DFT results

AuAlSiTe4 (I-4), temperature: 600, bands: hse06, carriers: holes, doping: 19 by r²SCAN's bands fitted to HSE06's (with spin-orbit coupling) → band gap used in the calculation (HSE06 with spin-orbit coupling) 1.13 eV
Cu3Hg2Ga3Ge4Te16 (P-4) by r²SCAN's bands fitted to HSE06's (with spin-orbit coupling) → band gap used in the calculation (HSE06 with spin-orbit coupling) 0.97 eV
GaPSe4 (P-42c) by r²SCAN's bands fitted to HSE06's (with spin-orbit coupling) → band gap used in the calculation (HSE06 with spin-orbit coupling) 2.32 eV
K2SnSbCl (P3m1), temperature: 300, bands: hse06, carriers: electrons, doping: 19 by r²SCAN's bands fitted to HSE06's (with spin-orbit coupling) → band gap used in the calculation (HSE06 with spin-orbit coupling) 1.39 eV